First-principles data

1. low-density amorphous structure of InGaZnO<sub>4</sub> at 4.75 grams per cubic centimetre, O atom (bonded to 2 Ga and 1 Zn; 2.40 Å from the defect) at interstitial H (charge +1; as a hydroxyl; nearest metals Ga at 2.5 Å, In at 2.8 Å, In at 2.9 Å, In at 3.0 Å and In at 3.0 Å): LAK on r2SCAN geometries (remark: such values missed their lab check; a learned potential made the glass; includes a lasting rearrangement of the glass) quadrupole coupling C_Q of ¹⁷O 5.00 MHz
2. the first transition state in the aqueous cleavage of the Si-O bond of Si(OH)3-OTi(OH)3 (a cluster model of a silicate of Ti) by F⁻, 3 further explicit waters, etchant at 1 mol/L, associative path; at this point: Si-F forms: B3LYP-D4/C-PCM Si-O distance (bond to the leaving group) 1.634 Å, magnitude of the imaginary frequency 171 cm-1, Si-F distance (forming bond) 2.192 Å, angle between the forming bond and the bond to the leaving group 83 degrees
3. antiferrodistortive SrTiO<sub>3</sub>, vacancy-vacancy pair (V<sub>Ti</sub>–V<sub>O</sub>), charge -1, spin 1/2, on the O site with 4 Sr and 2 Ti at a mean 2.49 Å, about C1 symmetry, nucleus: Sr with 11 O at 2.49 to 2.92 Å, 2.49 Å from the atom with the most spin: HSE06 (remark: this charge is never the stable one; some of the distortion may be the host's own; the isotropic part lacks core polarization) principal ⁸⁷Sr hyperfine value (smallest in size) 2.70 MHz, principal ⁸⁷Sr hyperfine value (middle in size) 3.48 MHz, principal ⁸⁷Sr hyperfine value (largest in size) 3.63 MHz
4. low-cristobalite SiO<sub>2</sub> (101) facet terminated by single silanols at 4.9/nm², Mg atom (in HMgO; bonded to O, and to 3 O of the surface) of the adsorbed product of the step O-Mg(C5H5)* + H2O → O-Mg(OH)* + CpH (earlier: MgCp2 binds at O-H and loses Cp as CpH), coverage 0.61 per nm²: HSE06 ΔSCF on r2SCAN+rVV10 geometries (remark: not checked against measurements; the product may have lower forms) core-level Mg 2p3/2 binding-energy shift (relative to Mg bonded to 10 C in gaseous MgCp2) 0.18 eV
5. gas-phase ion-pair dissociation e⁻ + SnOF → SnO⁺ + F⁻ + e⁻: r2SCAN-D4//ωB97X-D3(BJ) (remark: not checked against measurements) thermochemical threshold energy at 0 K 9.46 eV
6. additional O atom in a-Ta<sub>75</sub>Si<sub>25</sub>, in one cell, at the most stable site, with nearby atoms Ta 2.13, Ta 2.17, Ta 2.19, Ta 2.21, Ta 2.22, Ta 2.47 Å away, without zero-point energy: r2SCAN (remark: not checked against measurements; a learned potential made the glass) solution energy at the most stable site (per atom, from triplet O2 gas) -4.13 eV
7. reaction SiH3N(CH3)2* → SiH2N(CH3)2* + H* on Ni-terminated δ-Ni2Si(100) (axes b < a < c) precovered with 1.3 iPr-amd per nm², 1.57 nm² cell, iPr-amd: N,N'-diisopropylacetamidinate: harmonic transition-state theory on RPBE//rev-vdW-DF2 (remark: the surface itself rearranges; the layer rearranges into a higher form than its reference, and a lower one may exist; may be too fast, as any rise to the separated fragments isn't counted) log10 of the forward rate constant in s⁻¹ (200 °C) 7.7, log10 of the forward rate constant in s⁻¹ (300 °C) 8.4, log10 of the forward rate constant in s⁻¹ (400 °C) 9.0
8. freestanding anatase (I41/amd) TiO<sub>2</sub> (112) slab with 3 cation layers, bare: one-shot HSE06 on r2SCAN+rVV10 orbitals and geometries (remark: this method missed its lab check; the k-mesh can miss a band edge) ionisation energy (from the bulk band edge, mean of both faces) 8.89 eV
9. otherwise H-covered Si(110), cell's unreacted Si-H bonds (7, held in place) around the step SiHCl3(g) → SiCl3* + H* (at two bonded surface atoms (bare Si and bare Si)), 1.3 nm² cell: PBEsol Born charges (remark: not checked against measurements; rough, from few k-points) summed infrared intensity of their stretches (before the step, field normal to the surface) 50 km/mol
10. Hf,C-codoped wurtzite Al<sub>0.67</sub>Sc<sub>0.33</sub>N with 2.08% of the cation sites occupied by Hf and 2.08% of the anion sites by C, stress-free, one quasi-random Al31Sc16HfCN47 cell, single domain: r2SCAN+rVV10 (remark: this method missed its lab check) piezoelectric constant d33 26.8 pm/V, piezoelectric constant d31 -9.4 pm/V, piezoelectric constant d15 -2.0 pm/V, piezoelectric constant d33,f of a clamped film (along c) 14.00 pm/V
11. elementary step CH<sub>3</sub>CNCH* + * → CH<sub>2</sub>CNCH* + H* on Ir(111): rev-vdW-DF2 (remark: not checked against measurements) reaction energy (each species adsorbed separately) -0.06 eV
12. Si<sub>2</sub>N<sub>2</sub>O (space group Cmc2<sub>1</sub>, no. 36), titanium substitutional on silicon (Ti<sub>Si</sub>), in its lowest form at each charge: HSE06 (remark: the supercell may bias an open shell's anisotropy; not checked against measurements) transition level above the valence band top at a hydrostatic volume change of -1.5% (0/-1) 4.363 eV, transition level above the valence band top at a hydrostatic volume change of +1.5% (0/-1) 4.240 eV, transition level above the valence band top at -2% biaxial strain in the (001) plane (0/-1) 4.479 eV, transition level above the valence band top at +2% biaxial strain in the (001) plane (0/-1) 4.138 eV, transition level above the valence band top at -1% strain under uniaxial stress along [100] (0/-1) 4.355 eV, transition level above the valence band top at +1% strain under uniaxial stress along [100] (0/-1) 4.241 eV
13. C (space group Fd-3m), O on C's site next to a vacancy of C, charge 0, spin 1, about C3v symmetry, nucleus: C with 4 C at 1.50 to 1.56 Å, 1.5 Å from the atom with the most spin, mean of 6 alike: DD-PBE0 on HSE06 geometries isotropic ¹³C hyperfine coupling a -6.26 MHz, axial ¹³C hyperfine coupling b (A∥ = a + 2b) 1.12 MHz, net spin on the atom (in its Voronoi cell) 0.005 electrons
14. dissociative electron ionisation of an isolated AlO(OH) molecule giving neutral Al(OH), O⁺ and 2 outgoing electrons: B2GP-PLYP-D3(BJ)//ωB97X-D3(BJ) (remark: not checked against measurements) thermochemical threshold energy at 0 K 18.04 eV
15. splitting of chemisorbed CH<sub>3</sub>NHCH<sub>2</sub> into adsorbed CH<sub>3</sub>NHCH and a hydrogen adatom on Si-terminated CoSi<sub>2</sub>(111): harmonic transition-state theory on optB88-vdW//rev-vdW-DF2 (remark: the same calculation in rev-vdW-DF2 missed its lab check on barriers) log10 of the forward rate constant in s⁻¹ (200 °C) 9.3, log10 of the forward rate constant in s⁻¹ (300 °C) 10.1, log10 of the forward rate constant in s⁻¹ (400 °C) 10.7, log10 of the backward rate constant in s⁻¹ (300 °C, per site at unit coverages) 10.3
16. clean Ru(0001) surface, reaction Ru(tmm)(CO)3 → Ru(tmm)(CO)3* (between the inhibitors; Ru(tmm)(CO)3 = tricarbonyl(trimethylenemethane)ruthenium) at a full inhibitor layer of (dimethylamino)trimethylsilane (bound by SiMe3(NMe2) → SiC5H14N* + ½ H2; 1.9 per nm²), 1.57 nm² cell: optB88-vdW//r2SCAN+rVV10 (remark: not checked against measurements; the inhibitors move aside, over an unknown barrier; the top may be a constrained point on the way into the layer) transition-state energy (relative to the separated reactants) 0.71 eV, activation barrier (from the adsorbed state) 1.10 eV
17. Cl atom elimination from NHCl<sub>2</sub> upon gas-phase electron capture to leave the NHCl⁻ anion: CCSD(T)//ωB97X-D3(BJ) (remark: not checked against measurements) thermochemical threshold energy at 0 K 0.71 eV
18. gas-phase reaction HfCpCl3 + SiF(OSiH3)3 → HfCpCl2F + SiCl(OSiH3)3, second reactant: a molecular model of a fluoride; surface modeled: silica: ωB97M-V//ωB97X-D3(BJ) (remark: not checked against measurements; another of the model's groups binds in the highest saddle, which may lie too low) activation enthalpy at 298 K (from separated reactants, singlet path) 42.9 kJ/mol
19. MFM capacitor at V = 0 (film: Pca21 ZrO<sub>2</sub> (001), both electrodes: ZrN (111) with Zr termination), 8 cation planes thick, rock-salt ZrN strained to fit the film, abrupt single-domain model, polarization counted from cubic fluorite: PBEsol on r2SCAN+rVV10 geometries (remark: the same calculation in r2SCAN+rVV10 missed its lab check; the electrode is strained by up to 6.2%; a band edge is near the Fermi level in r2SCAN+rVV10, so carriers may spill into the film; includes any change in the interface's bonding) change in the electron barrier on polarization switching (pointing away from the electrode minus toward it) 0.27 eV
20. β-phase Si<sub>3</sub>N<sub>4</sub> (0001) surface with areal densities of 6.0 NH<sub>2</sub>/nm² and 6.0 NH/nm², band of the bend of NH bonded to two Si (2 modes per cell) at the reacting site after the step N-H* + SiH3(NiPr2) → N-SiH3* + HNiPr2, 1.5 nm² cell: rev-vdW-DF2 (remark: not checked against measurements; the product may have lower forms) infrared intensity (per cell, field normal to the surface) 83 km/mol
21. the reaction Ir(EtCp)(cod)(g) + Al(CH3CH(CH2)CH3)3(g) → IrAl(s) + cyclo[C(CCH2)CHCHCHCH](g) + 1/2 CH2CHCCH(g) + 6 CH3CCH(g) + 8 H2(g), cod: 1,5-cyclooctadiene: CCSD(T) with measured sublimation enthalpies and rev-vdW-DF2's formation energy of the solid reaction enthalpy at 298 K 16.07 eV
22. the gas-phase dissociation TiCpF3 → TiF3 + Cp: B2GP-PLYP-D3(BJ)//ωB97X-D3(BJ) (remark: not checked against measurements) bond dissociation energy at 0 K 3.28 eV
23. [HfF<sub>2</sub>(OH)<sub>4</sub>]²⁻ dianion in the aqueous phase, octahedral, singlet: B3LYP-D4/C-PCM with no outer waters bond length from Hf to F 2.070 Å, shortest bond length from Hf to hydroxide 2.089 Å, longest bond length from Hf to hydroxide 2.106 Å
24. wurtzite AlN with Mg on 8.33% of the cation sites and Ti on 8.33% of the cation sites, (0001) film at -3% biaxial strain, one quasi-random Al40Mg4Ti4N48 cell: r2SCAN+rVV10 (remark: not checked against measurements) static permittivity perpendicular to c (at fixed strain) 8.17, static permittivity along c (at fixed strain) 10.03
25. Ni<sub>3</sub>Si (space group Pm-3m, no. 221), V_Si–F complex: r2SCAN+rVV10 on rescaled r2SCAN geometries (remark: not checked against measurements; it has a very soft mode at the vacancy, so its vibrations are rough) log10 of the vacancies per host atom needed to trap half of the F (100 °C) -43.2, log10 of the vacancies per host atom needed to trap half of the F (400 °C) -24.9, log10 of the vacancies per host atom needed to trap half of the F (800 °C) -16.4
26. the reaction CoCl2* + SiCl3* → CoCl* + SiCl4* on Co/Si-terminated CoSi(100): r2SCAN+rVV10//rev-vdW-DF2 (remark: this method puts whole depositions too far uphill; the energy of spin polarization is rev-vdW-DF2's; the slab's lower magnetic state isn't used) reaction energy (each species adsorbed separately) 1.81 eV
27. monoclinic HfO2(010) between W(110) electrodes, O atom (bonded to 3 Hf at 2.04 to 2.33 Å and 1 W at 2.06 Å; 2.1 Å into the monoclinic HfO2(010) from the electrode's outer plane) in a stack: r2SCAN ΔSCF (remark: atoms' shifts narrowly missed their lab check; one small model of the interface; the oxide's binding energies are probably too high) core-level O 1s binding energy (from the Fermi level, calibrated to one measured line) 530.73 eV
28. GaP (space group F-43m), intrinsic stacking fault on (111), in a short supercell: r2SCAN expansion normal to the fault 0.032 Å
29. gas-phase reaction PbH3 → PbH2 + H: PBE0-D3(BJ) Pb-H distance to the leaving ligand in the reactant 1.775 Å, total Wiberg-Mayer bond order to the leaving ligand 0.95, relaxed force constant of the bond that breaks 178 N/m, Bader charge on the leaving ligand in the reactant -0.25 e, electronic dissociation energy to unrelaxed fragments 173 kJ/mol
30. wurtzite CdSe, tin substitutional on selenium (Sn<sub>Se</sub>), in the growth that favours it most, with chemical potentials relative to the elements of 0 eV for Sn and -1.45 eV for Se: r2SCAN+rVV10 with HSE06 band edges (remark: not checked against measurements) formation energy with Fermi level at valence band top (charge +2) 0.65 eV, formation energy with Fermi level at valence band top (charge +1) 1.25 eV, formation energy with Fermi level at valence band top (charge 0) 2.19 eV, formation energy with Fermi level at valence band top (charge -1) 3.63 eV, formation energy with Fermi level in mid gap 2.05 eV
31. Ge-site-doped SiGe (F-43m) with 8.7×10²⁰ In atoms per cm³ (3.7% of that sublattice), ordered alloy, periodic array of neutral dopants, at the undoped r2SCAN lattice, no spin-orbit coupling: LAK on r2SCAN geometries (remark: not checked against measurements) energy of the conduction valley at L relative to the band edge (undoped host) 0.451 eV, change on doping in the energy of the conduction valley at L relative to the band edge 0.001 eV
32. aqueous cleavage of the Si-Si bond of Si(AsH2)(SiH3)(OH)-SiH3 (a cluster model of silicon with arsenic) by water, 3 further explicit waters, in pure water, direct path with no adduct: r2SCAN-D4/SMD//B3LYP-D4 (remark: this method missed its lab check) Gibbs energy barrier at 25 °C (largest rise from the reactants or any minimum reached first) 105.9 kJ/mol, log10 of the Eyring rate per bond in s⁻¹ (25 °C, in pure water) -5.8